DFT results

## Au3CdPb (space group P3m1)
GGA-PBEsol results
remark: without LO-TO splitting
highest optical phonon frequency at Γ: 131 cm^-1

## Hg1 Mn1 S1 Se1 (space group P3m1), at 2 GPa
RPBE results
net magnetization: 1.24 μ_B/atom

## Ta3NbRu4 (space group I4/mmm), +2.4% uniaxial strain along [001]
MACE-MPA-0 (machine-learned potential) results
average volume per atom: 16.3 Å³ per atom

## Ga3Al3Sb3Bi2As (space group Cm), at 4.5 GPa
GGA-PBEsol results
remark: doubtful
electron effective mass: 0.15 m0

## AlN (space group F-43m), +0.75% biaxial strain in the (111) plane
HSE06@PBE results
calculated band gap E_g: 4.55 eV
experiment: unstrained AlN (zincblende, F-43m): band gap 5.34 eV

## Ge2 Nb1 Si2 W1 (space group Amm2)
PET-OMat-S (machine-learned potential) results
incompressibility: 164 GPa

## Ba3 O9 Sn1 Ti2 (space group Cmmm), +2.4% uniaxial strain along [100]
rigid-ion Morse (force field) results
average volume per atom: 13.4 Å³ per atom

## C1 Si3 (space group P3m1), at 6 GPa
GGA-PBEsol results
nearest-neighbor distance averaged over all atoms: 1.990 angstrom